LAK on r²SCAN geometries predicts that an O atom (bonded to 1 Ga and 3 Zn at 1.88 to 2.13 Å) in amorphous InGaZnO₄ cooled from the melt at 3 K/ps (pristine, quenched model 1) (remark: such values missed their lab check; a learned potential made the glass) has a C_Q(¹⁷O) of 2.33 MHz. DFT (r2SCAN) predicts that an O atom (bonded to 2 In and 1 Ga at 1.91 to 2.14 Å) in amorphous InGaZnO_x (In/Ga/Zn molar ratio 2/1/1) (pristine, quenched model 3) (remark: such values missed their lab check; a learned potential made the glass) has a C_Q(¹⁷O) of 6.23 MHz and an EFG asymmetry parameter η of 0.68.